First-principles data

1. lone Rh ad-atom on Ir(111): r²SCAN+rVV10 distance to the nearest Ir atom (at the easiest hop's saddle) 2.44 Å, height above the clean surface's outermost atom (at the easiest hop's saddle) 1.98 Å, Bader charge (at the easiest hop's saddle) 0.14 e, magnitude of its Hirshfeld spin moment (at the easiest hop's saddle) 1.05 μB